Relaxed structures from a DFT study of interstitial O near the interface of Al2O3 on Si(001)

They can include metastable forms and reference structures, such as a clean host or a free molecule. Learned potentials proposed many of the starting structures, and made any amorphous part.

A periodic cell (Al54H4O94Si104), relaxed in HSE06:
256
Lattice="10.8885 0 0 0 10.8885 0 0.0498 0.3116 31.9149" pbc="T T T"
O 1.493 4.276 0.075
O 4.063 7.106 0.142
Si 8.173 2.359 0.304
Si 0.319 5.369 0.54
Si 5.117 5.913 0.541
Si 5.974 10.384 0.507
Si 10.679 0.451 0.679
Si 2.571 3.196 0.721
Si 3.065 8.268 0.73
Si 7.733 8.763 0.674
O 8.564 3.82 0.85
Si 6.83 1.287 1.843
Si 1.426 7.012 1.828
Si 6.809 6.977 1.87
Si 9.497 9.706 1.9
Si 1.407 1.574 1.967
Si 4.119 4.346 2
Si 9.65 4.39 1.974
Si 4.298 9.685 2.023
Si 2.84 0.19 3.24
Si 5.543 2.855 3.154
Si 0.053 8.347 3.191
Si 10.874 2.881 3.325
Si 2.722 5.676 3.322
Si 8.232 5.699 3.272
Si 8.212 0.151 3.351
Si 5.541 8.283 3.386
Si 4.165 1.573 4.601
Si 6.877 4.241 4.559
Si 1.374 4.276 4.645
Si 9.585 7.043 4.638
Si 1.431 9.707 4.566
Si 9.559 1.523 4.693
Si 4.111 6.976 4.691
Si 6.88 9.669 4.714
Si 0.076 0.156 5.972
Si 5.491 0.188 5.994
Si 2.773 2.908 5.966
Si 8.2 2.915 5.998
Si 0.034 5.645 5.997
Si 5.502 5.58 5.959
Si 2.756 8.362 5.992
Si 8.249 8.348 6.056
Si 1.422 1.528 7.334
Si 4.138 4.253 7.331
Si 6.856 6.947 7.344
Si 4.122 9.709 7.35
Si 6.853 1.544 7.363
Si 9.569 4.27 7.353
Si 1.412 6.994 7.358
Si 9.619 9.716 7.37
Si 2.762 0.166 8.711
Si 8.243 0.183 8.708
Si 0.046 2.887 8.692
Si 5.481 2.907 8.703
Si 2.791 5.618 8.691
Si 8.217 5.614 8.72
Si 5.493 8.33 8.691
Si 0.064 8.352 8.722
Si 4.128 1.532 10.04
Si 1.417 4.253 10.034
Si 6.879 9.689 10.041
Si 9.583 1.537 10.098
Si 6.855 4.251 10.069
Si 4.148 6.965 10.073
Si 9.577 7.004 10.056
Si 1.407 9.7 10.098
Si 5.532 0.197 11.363
Si 2.753 2.868 11.389
Si 8.185 2.882 11.442
Si 0.056 5.634 11.368
Si 5.545 5.633 11.443
Si 2.772 8.316 11.423
Si 8.22 8.34 11.44
Si 0.04 0.161 11.477
Si 4.172 4.195 12.692
Si 9.551 4.312 12.706
Si 4.196 9.706 12.672
Si 1.413 1.538 12.813
Si 6.839 1.502 12.834
Si 1.392 6.951 12.78
Si 9.532 9.699 12.85
Si 6.914 6.982 12.855
Si 2.83 5.534 14.005
Si 10.847 2.957 14.054
Si 5.537 8.436 14.099
Si 2.868 11.009 14.059
Si 5.459 2.88 14.163
Si 8.286 5.587 14.224
Si 10.887 8.29 14.161
Si 8.158 0.163 14.267
Si 4.162 6.981 15.258
Si 1.447 4.204 15.355
Si 1.453 9.682 15.356
Si 9.504 1.669 15.513
Si 6.844 4.207 15.53
Si 4.11 1.491 15.555
Si 9.608 6.956 15.679
Si 6.778 9.697 15.706
Si 0.475 0.617 16.389
Si 2.161 2.297 16.557
Si 5.706 5.916 16.639
Si 2.68 8.142 16.61
Si 0.524 5.814 16.752
Si 7.96 2.732 17.039
Si 7.984 8.115 17.017
Si 5.604 0.442 17.081
O 1.574 7.027 17.137
O 6.86 6.927 17.27
O 6.975 1.387 17.499
H 0.166 0.328 17.818
H 4.93 5.366 17.766
O 3.593 8.713 17.799
O 2.17 2.36 18.22
O 0.443 5.047 18.198
O 8.526 8.762 18.385
O 8.289 3.345 18.47
O 5.204 0.379 18.715
Al 1.055 3.623 19.245
Al 1.606 0.849 19.275
O 1.479 10.029 19.282
Al 7.028 0.883 19.4
Al 3.728 8.255 19.453
O 8.784 0.601 19.602
O 2.49 4.661 19.608
O 5.424 7.596 19.621
O 0.343 2.045 19.687
O 5.405 4.692 19.824
Al 1.153 6.04 19.751
O 7.914 5.601 19.861
Al 8.645 9.627 19.929
O 2.24 7.468 19.992
Al 7.635 3.765 20.142
Al 6.254 6.139 20.057
O 10.685 7.197 20.093
O 6.581 2.289 20.306
O 6.908 10.158 20.3
Al 4.445 0.208 20.398
Al 0.851 8.773 20.351
O 2.899 1.048 20.487
Al 9.83 1.589 20.629
Al 3.9 4.416 20.579
O 0.26 4.671 20.562
Al 9.116 6.621 20.702
O 4.286 9.403 20.679
O 10.164 9.614 20.808
Al 6.022 8.718 20.958
O 8.07 8.095 21.079
O 9.067 3.119 21.157
O 4.134 3.019 21.624
O 6.116 6.584 21.803
O 5.234 0.718 21.909
O 10.6 0.912 22.048
Al 2.81 1.894 22.044
O 3.409 5.482 22.009
Al 5.853 2.482 22.057
O 6.93 4.036 22.053
Al 10.429 4.427 22.135
O 1.373 9.182 22.112
O 9.08 5.68 22.228
O 1.524 3.104 22.359
Al 10.643 10.013 22.515
O 6.215 9.121 22.726
Al 4.658 6.447 22.759
O 7.365 1.653 22.904
Al 8.195 8.421 22.886
Al 6.667 10.915 22.908
Al 8.325 3.103 22.964
Al 2.167 4.63 22.965
O 0.716 5.593 23.043
Al 7.22 5.555 23.099
O 9.987 8.284 23.177
O 2.166 0.884 23.314
O 3.981 7.944 23.261
O 8.345 10.192 23.257
O 10.071 3.159 23.428
Al 2.422 8.743 23.411
Al 0.433 1.803 23.49
Al 10.899 6.974 23.941
O 5.278 2.704 23.957
O 5.481 5.541 23.991
O 7.648 7.127 23.963
O 10.766 10.777 24.242
O 7.96 4.332 24.304
Al 4.975 9.157 24.273
O 2.973 4.114 24.423
O 5.721 10.805 24.486
O 1.462 7.817 24.578
Al 4.735 4.176 24.693
O 3.194 9.747 24.701
Al 9.151 10.425 24.832
Al 2.118 0.416 25.068
Al 5.049 1.393 25.071
O 1.029 2.038 25.278
O 10.258 6.141 25.351
Al 8.877 5.048 25.586
O 5.709 8.271 25.644
O 3.424 1.55 25.679
Al 7.399 7.653 25.657
O 8.572 8.998 25.703
Al 2.314 3.129 25.84
O 8.546 0.541 26.171
Al 1.985 8.406 26.208
O 1.437 10.191 26.441
O 5.847 1.965 26.549
O 4.478 4.312 26.465
O 7.735 6.074 26.459
O 1.851 4.876 26.578
O 9.904 4.213 26.787
O 3.464 7.414 26.759
Al 0.278 5.713 26.91
Al 7.347 1.334 27.133
Al 3.399 5.678 27.058
O 0.784 7.489 27.194
Al 5.193 8.097 27.419
Al 8.231 9.735 27.352
Al 4.708 2.831 27.656
O 2.736 2.858 27.721
O 7.252 8.266 27.669
Al 0.414 10.826 27.753
O 7.975 2.674 28.02
Al 9.693 2.964 27.96
O 9.936 9.697 27.96
Al 7.615 6.565 28.187
O 7.061 10.881 28.216
O 10.62 1.497 28.319
O 5.659 6.53 28.273
O 4.698 9.417 28.37
Al 10.631 8.106 28.5
O 9.415 6.872 28.59
O 0.496 5.197 28.681
O 4.429 1.339 28.787
Al 1.904 4.181 28.825
O 3.319 5.258 28.836
O 5.59 3.772 28.895
O 1.797 10.933 28.941
Al 2.702 1.531 28.956
Al 5.462 10.739 29.128
O 7.947 5.179 29.316
Al 7.274 3.572 29.407
Al 5.004 5.377 29.416
O 9.875 3.475 29.665
Al 9.808 5.378 29.651
O 1.638 2.695 29.876
O 0.569 8.59 29.88
Al 10.85 2.053 30.154
Al 1.41 9.937 30.387
O 7.4 2.701 30.865
O 5.678 10.842 30.854
O 0.408 0.434 31.043
O 5.503 5.532 31.043
O 10.346 5.992 31.18
H 8.214 8.69 31.213
O 2.628 9.609 31.509
H 3.414 2.864 31.553
O 9.746 1.955 31.865

A periodic cell (Al54H4O94Si104, charge +1, net moment 1 μB), relaxed in HSE06:
256
Lattice="10.8885 0 0 0 10.8885 0 0.0498 0.3116 31.9149" pbc="T T T"
O 1.496 4.277 0.075
O 4.062 7.107 0.144
Si 8.173 2.36 0.302
Si 0.32 5.367 0.535
Si 5.116 5.913 0.537
Si 5.973 10.381 0.501
Si 10.677 0.451 0.674
Si 2.574 3.195 0.715
Si 3.062 8.269 0.725
Si 7.734 8.761 0.667
O 8.558 3.819 0.859
Si 6.829 1.284 1.837
Si 1.425 7.011 1.823
Si 6.809 6.977 1.864
Si 9.496 9.706 1.894
Si 1.407 1.574 1.961
Si 4.118 4.346 1.997
Si 9.651 4.39 1.97
Si 4.298 9.683 2.019
Si 5.543 2.854 3.147
Si 2.84 0.19 3.233
Si 0.052 8.346 3.185
Si 8.211 0.15 3.345
Si 10.876 2.881 3.32
Si 2.721 5.676 3.317
Si 8.231 5.7 3.268
Si 5.542 8.282 3.381
Si 6.877 4.24 4.55
Si 4.165 1.573 4.593
Si 1.374 4.276 4.638
Si 9.584 7.043 4.63
Si 1.43 9.707 4.556
Si 9.558 1.522 4.683
Si 4.111 6.976 4.683
Si 6.88 9.668 4.706
Si 0.075 0.154 5.965
Si 5.489 0.187 5.987
Si 2.773 2.907 5.961
Si 8.2 2.914 5.991
Si 0.033 5.645 5.992
Si 5.502 5.578 5.952
Si 2.755 8.362 5.986
Si 8.248 8.347 6.051
Si 1.42 1.528 7.322
Si 4.136 4.253 7.322
Si 9.567 4.27 7.343
Si 6.854 6.947 7.333
Si 1.411 6.994 7.348
Si 4.121 9.71 7.341
Si 6.852 1.544 7.351
Si 9.618 9.716 7.361
Si 2.759 0.166 8.708
Si 8.241 0.183 8.703
Si 0.044 2.886 8.688
Si 5.48 2.906 8.699
Si 2.789 5.618 8.687
Si 8.213 5.614 8.717
Si 5.492 8.329 8.687
Si 0.063 8.351 8.719
Si 4.127 1.532 10.03
Si 1.415 4.252 10.023
Si 9.574 7.003 10.046
Si 6.877 9.689 10.032
Si 9.581 1.536 10.087
Si 6.852 4.25 10.06
Si 4.146 6.965 10.064
Si 1.405 9.701 10.09
Si 5.529 0.196 11.362
Si 2.751 2.868 11.39
Si 8.182 2.882 11.444
Si 0.053 5.63 11.366
Si 5.54 5.63 11.446
Si 2.772 8.316 11.424
Si 8.22 8.341 11.44
Si 0.036 0.161 11.476
Si 4.171 4.191 12.69
Si 9.549 4.311 12.699
Si 4.194 9.707 12.667
Si 1.41 1.536 12.804
Si 6.834 1.504 12.826
Si 1.389 6.95 12.77
Si 6.912 6.979 12.845
Si 9.528 9.704 12.844
Si 2.823 5.533 14.013
Si 10.841 2.953 14.06
Si 5.537 8.439 14.106
Si 2.868 11.011 14.063
Si 5.455 2.879 14.176
Si 8.283 5.585 14.228
Si 10.886 8.287 14.161
Si 8.151 0.163 14.271
Si 4.168 6.974 15.248
Si 1.45 9.683 15.347
Si 1.447 4.192 15.354
Si 9.497 1.664 15.51
Si 6.847 4.205 15.529
Si 4.106 1.488 15.559
Si 9.607 6.954 15.667
Si 6.775 9.703 15.706
Si 0.461 0.604 16.399
Si 2.151 2.285 16.573
Si 5.705 5.914 16.649
Si 2.684 8.143 16.613
Si 0.525 5.809 16.757
Si 7.987 8.116 17.022
Si 5.599 0.446 17.103
Si 7.959 2.728 17.055
O 1.576 7.026 17.107
O 6.863 6.93 17.25
O 6.969 1.39 17.501
H 0.136 0.301 17.819
H 4.934 5.361 17.777
O 3.6 8.706 17.794
O 2.172 2.353 18.226
O 0.445 5.047 18.194
O 8.536 8.764 18.378
O 8.302 3.349 18.473
O 5.195 0.379 18.724
Al 1.607 0.847 19.297
Al 1.039 3.624 19.263
O 1.481 10.028 19.268
Al 7.025 0.875 19.426
Al 3.739 8.246 19.456
O 8.781 0.598 19.605
O 2.475 4.657 19.623
O 5.437 7.594 19.608
O 0.334 2.04 19.679
O 5.381 4.702 19.818
Al 1.151 6.04 19.773
O 7.911 5.597 19.865
Al 8.647 9.619 19.937
O 2.242 7.467 19.979
Al 6.25 6.132 20.069
O 10.687 7.2 20.096
Al 7.651 3.762 20.16
O 6.583 2.296 20.305
O 6.908 10.142 20.291
Al 4.436 0.2 20.419
Al 0.856 8.776 20.352
O 2.893 1.043 20.506
Al 9.83 1.58 20.637
Al 3.89 4.417 20.592
O 0.23 4.676 20.556
Al 9.123 6.608 20.713
O 4.288 9.391 20.683
O 10.171 9.618 20.803
Al 6.029 8.702 20.968
O 8.081 8.091 21.08
O 9.073 3.11 21.166
O 4.131 3.017 21.629
O 6.11 6.601 21.802
O 5.249 0.715 21.906
O 10.614 0.909 22.045
O 3.409 5.489 22.015
Al 2.792 1.913 22.052
Al 5.853 2.484 22.064
O 6.933 4.041 22.05
O 1.379 9.187 22.11
Al 10.445 4.414 22.15
O 9.083 5.667 22.236
O 1.512 3.13 22.343
Al 10.643 10.012 22.517
O 6.222 9.123 22.73
Al 4.658 6.45 22.768
O 7.369 1.655 22.903
Al 8.199 8.421 22.892
Al 6.674 10.916 22.915
Al 8.328 3.104 22.974
Al 2.169 4.639 22.978
O 0.719 5.601 23.043
Al 7.225 5.554 23.108
O 9.993 8.287 23.177
O 8.354 10.195 23.25
O 2.158 0.904 23.325
O 3.984 7.948 23.265
O 10.073 3.147 23.443
Al 2.428 8.752 23.414
Al 0.417 1.778 23.519
Al 10.904 6.98 23.948
O 5.284 2.705 23.956
O 5.486 5.538 23.989
O 7.652 7.127 23.965
O 10.758 10.793 24.241
O 7.961 4.331 24.309
Al 4.979 9.163 24.277
O 2.976 4.108 24.425
O 5.735 10.808 24.49
O 1.466 7.828 24.582
Al 4.74 4.174 24.698
O 3.208 9.768 24.686
Al 9.147 10.431 24.833
Al 2.14 0.422 25.078
Al 5.061 1.396 25.075
O 1.033 2.032 25.298
O 10.261 6.142 25.353
Al 8.879 5.049 25.591
O 5.709 8.271 25.645
O 3.437 1.558 25.685
Al 7.4 7.654 25.662
O 8.572 9.001 25.699
Al 2.317 3.131 25.849
O 8.55 0.545 26.173
Al 1.981 8.4 26.22
O 1.446 10.189 26.438
O 4.479 4.315 26.468
O 7.736 6.074 26.46
O 5.855 1.971 26.551
O 1.853 4.878 26.58
O 9.907 4.216 26.79
O 3.464 7.416 26.76
Al 0.279 5.712 26.915
Al 7.351 1.336 27.137
Al 3.4 5.68 27.062
O 0.782 7.487 27.201
Al 5.194 8.097 27.419
Al 8.235 9.736 27.353
Al 4.711 2.831 27.656
O 2.738 2.86 27.726
O 7.255 8.267 27.667
Al 0.417 10.829 27.745
O 7.979 2.674 28.024
Al 9.696 2.965 27.961
O 9.941 9.698 27.958
Al 7.616 6.565 28.189
O 7.064 10.881 28.218
O 10.625 1.5 28.317
O 5.661 6.532 28.274
O 4.698 9.417 28.37
Al 10.63 8.107 28.506
O 9.415 6.872 28.594
O 0.497 5.195 28.686
O 4.432 1.338 28.787
Al 1.907 4.181 28.829
O 3.32 5.261 28.839
O 5.59 3.772 28.897
O 1.797 10.932 28.94
Al 2.706 1.53 28.956
Al 5.463 10.739 29.123
O 7.948 5.178 29.319
Al 7.274 3.572 29.406
Al 5.006 5.377 29.414
O 9.877 3.473 29.669
Al 9.807 5.377 29.65
O 1.644 2.694 29.882
O 0.566 8.586 29.89
Al 10.856 2.053 30.146
Al 1.409 9.937 30.383
O 7.397 2.702 30.867
O 5.676 10.841 30.853
O 0.406 0.435 31.042
O 5.503 5.531 31.044
O 10.341 5.991 31.183
H 8.218 8.686 31.209
O 2.624 9.616 31.513
H 3.423 2.864 31.554
O 9.745 1.957 31.872
